First-principles data

| compound | space group | system | theory | remark | result |
|---|---|---|---|---|---|
| Ga-Zn-O in the amorphous phase (Ga:Zn at. ratio 1:2) | - | O atom (bonded to 1 Ga and 3 Zn; 2.78 Å from the defect) at an O vacancy (charge +2; the missing O was bonded to 1 Ga and 2 Zn; nearest metals Zn at 2.5 Å, Zn at 2.5 Å, Ga at 2.9 Å, Ga at 3.1 Å and Ga at 3.4 Å) | r²SCAN | not checked against measurements; a learned potential made the glass; includes a lasting rearrangement of the glass; without the cell's charged background, about 0.2 eV higher per unit of positive charge; with the core hole its sign may differ | initial-state O 1s core-level binding energy shift relative to the O average in the defect-free film 0.55 eV; O 1s binding energy shift in the initial-state approximation, relative to the same atom without the defect 0.30 eV |
| intermediate in the aqueous cleavage of the Si-H bond of SiH(SiH3)2-H (a cluster model of silicon) by HF | - | 3 further explicit waters, etchant at 1 mol/L, associative path; at this point: adduct | ωB97M-V/SMD//B3LYP-D4 | - | Si–H(leaving group) Wiberg bond index 0.91; partial charge on the central Si from IAO population analysis 0.47 e; IAO charge on the leaving H -0.17 e; Wiberg bond index of the newly formed Si–F bond 0.25 |
| 4H-SiC | P63mc | Pd on Si's site, in its lowest form at each charge | r²SCAN | not checked against measurements | defect relaxation volume for q = 0 6.5 Å³; strain derivative of the formation energy in charge state 0 under tensile biaxial strain in the (001) plane -133 meV/%; lowest slope of formation energy vs. tensile strain among defect orientations, uniaxial stress along [100], charge 0 -64 meV/%; dE_f/dε for uniaxial stress ∥ [100] (ε > 0 in tension, q = 0, max. over orientations) -31 meV/% |
| gas-phase DEA channel TiCl(OH) + e⁻ → TiCl + OH⁻ | - | - | CCSD(T)//ωB97X-D3(BJ) | not checked against measurements | thermochemical onset at 0 K 3.71 eV |
| a-InGaZnO4 at a low density of 5.24 g/cm³ | - | In atom (bonded to 5 O at 2.04 to 2.20 Å), defect-free, quenched sample 7 | HSE06 on r²SCAN geometries | such values missed their lab check, which had only other elements; a learned potential made the glass; the sign means little, as η is near 1 | indium-115 quadrupolar coupling C_Q -210 MHz |
| NbCl5⁻ + NbCl5 product channel of electron attachment to [NbCl5]2 in the gas phase | - | - | B2GP-PLYP-D3(BJ)//ωB97X-D3(BJ) | not checked against measurements | thermochemical onset at 0 K -2.21 eV |
| gas-phase reaction Ni(dmae)2 → Ni(dmae) + dmae | - | dmae: 2-dimethylaminoethoxo | a collision-limit estimate on CCSD(T)//PBE0-D3(BJ) | not checked against measurements; a ground state's spin is unsure; the program warned about an electronic state | log10 of the upper-bound first-order rate constant (s⁻¹) in the high-pressure limit at 200 °C -30.8; log10 of the upper-bound first-order rate constant (s⁻¹) in the high-pressure limit at 300 °C -21.5; log10 of the upper-bound first-order rate constant (s⁻¹) in the high-pressure limit at 400 °C -15.0 |
| near-interface Ge DB (three O back bonds) in nitrided GeO2 on Ge(001) | - | 5.1 Å into the amorphous GeO2 from interface 1 | r²SCAN | one site in one model; shallow levels aren't counted; the defect moves or rebonds away from this site | ground-state charge state in the p-type limit (EF at the Ge VBM) 1 e; stable charge state at the Ge CBM -1 e |
| O on N's site in a stack of monoclinic ZrO2(010) between TiN(001) electrodes | - | 4.2 Å inside the electrode from interface 1, at a site bonded to 6 Ti, 9.2×10¹³ per cm² | GGA-PBEsol | one site in one model; the oxide holds a little charge at the Fermi level; only its sign was checked against measurements | change in n-type Schottky barrier height, ΔSBH_n (positive with rising EWF) 0.01 eV |
| dissociative attachment of a free electron to AlOCl2 (gas phase, products AlCl2⁻ and O) | - | - | PBE0-D3(BJ)//ωB97X-D3(BJ) | not checked against measurements | thermochemical onset at 0 K 2.19 eV |
| methylated amorphous SiO2 with 2.8 × 10¹⁴ Si-CH3/cm² and 1.4 × 10¹⁴ OH/cm² (SiOCH model) | - | reaction OH* + BuSH → SBu* + H2O (BuSH = butanethiol), 1.45 nm² cell | r²SCAN+rVV10 | one patch of a glass that a learned potential made; the slab may have a lower form | Si–S bond length of the newly formed bond in the product 2.09 Å |
| initially bare Si0.5Ge0.5(100), with buckled dimers (p(2×2)), after adsorbing 4.9 Br per nm² | - | 1.23 nm² cell | HSE06//r²SCAN+rVV10 | one random arrangement of the alloy; r2SCAN+rVV10 missed its lab check on level shifts | ΔE_vac vs. the unmodified surface (referenced to the potential deep in the slab) 0.76 eV |